DFT results

r2SCAN+U run on B₂Fe₃O₆ in Pnnm finished: maximal altermagnetic spin-splitting energy = 0.04 eV, average altermagnetic spin splitting = 0.010 eV, altermagnetic (AM) stabilisation energy ΔE = min(E_non-AM) − min(EAM) = 0.3 meV per magnetic atom
r2SCAN+U run on Mo₂NbO₆ in Pc finished: maximal altermagnetic spin-splitting energy = 0.17 eV, average altermagnetic spin splitting = 0.033 eV, altermagnetic (AM) stabilisation energy ΔE = min(E_non-AM) − min(EAM) = 6.0 meV per magnetic atom
r2SCAN meta-GGA run on AgF₄Ni in I4₁md finished: maximal altermagnetic spin-splitting energy = 0.22 eV, average altermagnetic spin splitting = 0.032 eV, altermagnetic (AM) stabilisation energy ΔE = min(E_non-AM) − min(EAM) = 25.9 meV per magnetic atom
r2SCAN+U run on F₆FePd in C2/c finished: maximal altermagnetic spin-splitting energy = 0.21 eV, average altermagnetic spin splitting = 0.067 eV, altermagnetic (AM) stabilisation energy ΔE = min(E_non-AM) − min(EAM) = 0.0 meV per magnetic atom
r2SCAN+U run on FFeO₃Ti in P4₁ finished: maximal altermagnetic spin-splitting energy = 0.56 eV, average altermagnetic spin splitting = 0.106 eV, altermagnetic (AM) stabilisation energy ΔE = min(E_non-AM) − min(EAM) = 24.9 meV per magnetic atom
r2SCAN meta-GGA run on BaMnO₂ in I4̄2d finished: maximal altermagnetic spin-splitting energy = 0.04 eV, altermagnetic (AM) stabilisation energy ΔE = min(E_non-AM) − min(EAM) = 18.4 meV per magnetic atom
r2SCAN+U run on AsMoO₄ in Cc finished: maximal altermagnetic spin-splitting energy = 0.51 eV, average altermagnetic spin splitting = 0.091 eV, altermagnetic (AM) stabilisation energy ΔE = min(E_non-AM) − min(EAM) = -0.2 meV per magnetic atom
r2SCAN meta-GGA run on CuO₃Si in Pnma finished: maximal altermagnetic spin-splitting energy = 0.11 eV, average altermagnetic spin splitting = 0.015 eV, altermagnetic (AM) stabilisation energy ΔE = min(E_non-AM) − min(EAM) = 2.4 meV per magnetic atom